First-principles data

* ScF3(100) at its fivefold site, ligand transfer F* + AlCl(CH3)2 → CH3* + AlFCl(CH3), which hands CH3 to a top Sc atom (originally bonded to 5 F; already with 1 CH3 in place of as many F), 1.62 nm² cell: r2SCAN+rVV10 (remark: other bonds change too; the product has a lower form) zero-point vibrational energy correction to the overall reaction energy, separated reactants to separated products -0.01 eV
* LiF surface with (100) orientation, ligand transfer F* + Ga(CH3)3 → CH3* + GaF(CH3)2, which hands CH3 to a top Li atom (originally bonded to 5 F), 1.18 nm² supercell: r2SCAN+rVV10 (remark: the ligand ends on another atom) zero-point vibrational energy correction to the overall reaction energy, separated reactants to separated products -0.04 eV